Q: What does r2SCAN give for Zr3AuAl3Si2 (P-62m)?
A: The modulus of the gold nuclear quadrupole coupling e²Qq/h is 36.3 MHz and the max. NQR freq. (Au) is 18.2 MHz.

Task: estimate the r2SCAN result for ZnAu2Ba (Pnma).
Answer: modulus of the gold nuclear quadrupole coupling e²Qq/h 345 MHz and max. NQR freq. (Au) 194 MHz

Task: estimate the r2SCAN result for PdIrNb2 (P4/mmm).
Answer: modulus of the iridium nuclear quadrupole coupling e²Qq/h 91.2 MHz and max. NQR freq. (Ir) 45.6 MHz

Q: What does r2SCAN give for Ga2IrSc2 (P4/mbm)?
A: The modulus of the iridium nuclear quadrupole coupling e²Qq/h is 764 MHz and the max. NQR freq. (Ir) is 382 MHz.